Computed values

* half-Heusler TiCoAs [No. 216]: DFT (r2SCAN) (remark: doubtful) direction-averaged hole mass mh (harmonic mean) 0.665 m₀
* ScGa4N5 [No. 87]: PET-MAD-S 1.6 (machine-learned potential) formation energy from the elements -0.60 eV/atom
* Ga4NP2As [No. 8]: DFT-PBEsol lowest optical phonon frequency at Γ (imaginary shown as negative) 70.03 cm⁻¹
* ZnAl2SiN4 [No. 121], on the lattice of ZnAl2GeN4: DFT (r2SCAN) (remark: without LO-TO splitting) ω_max(Γ) 779 cm⁻¹
* Al4NPBi2 [No. 6]: HSEsol calculated VBM–CBM gap 0.00 eV
* In3GaN2As2 [No. 156]: vdW-DF formation energy from the elements -0.01 eV/atom
* TaCo2Ga [No. 225], -3.6% biaxial strain in the (001) plane: DFT (LDA) net magnetization 0.23 μB/atom
* Hf2BTe [No. 166]: DFT (r2SCAN) ρλ figure of merit for basal-plane transport 11.47 10⁻¹⁶ Ω m², out-of-plane (c-axis) ρλ product 128.8 10⁻¹⁶ Ω m²